First-principles data

tetragonal Zn2Y2AsSbO2 [P4mm], on the lattice of La2Zn2AsSbO2 by r²SCAN+rVV10 → calculated lowest direct band-gap energy E_dir 0.918 eV
trigonal HfLi2Cl6 [P-31m], on the lattice of Li2HfBr6 by DD-r²SCANH → calculated lowest direct band-gap energy E_dir 7.827 eV
tetragonal InCuSiS4 [I-4], -0.5% biaxial strain in the (001) plane by TASK → calculated lowest direct band-gap energy E_dir 2.410 eV
Ruddlesden-Popper Ba2SnO4 [I4/mmm], +3% uniaxial strain along [100] by DD-r²SCANH → calculated lowest direct band-gap energy E_dir 5.556 eV
Ba3P2S8 [R-3m] by DFT-HSE06 → calculated lowest direct band-gap energy E_dir 2.759 eV
NaY2AgSe4 [P2/m], -1% uniaxial strain along [010] by r²SCAN0 → calculated lowest direct band-gap energy E_dir 3.795 eV, strain-induced change in total energy 0.753 meV atom⁻¹, axial stress under uniaxial loading (tensile positive) -0.904 GPa
monoclinic Zn4Cd2MgO7 [Cm], +1% biaxial strain in the (001) plane by TASK → calculated lowest direct band-gap energy E_dir 2.200 eV
tetragonal HgK2SiSe4 [I-42m] by M11 → calculated lowest direct band-gap energy E_dir 7.188 eV
rhombohedral In4Se3S [R3m], +1% uniaxial strain along [11-20], other dimensions held by DFT (LDA) → calculated lowest direct band-gap energy E_dir 0.275 eV
romarchite (SnO), -2% uniaxial strain along [110] by optB88-vdW → calculated lowest direct band-gap energy E_dir 1.895 eV [lab value: unstrained SnO (P4/nmm): smallest direct gap = 2.5 eV]
Ag2InGaSeTe3 [P1], at 6 GPa by M08-SO → calculated lowest direct band-gap energy E_dir 2.984 eV
monoclinic ZrSrSi2O7 [C2], on the lattice of SrZrGe2O7 by MS2 → calculated lowest direct band-gap energy E_dir 4.719 eV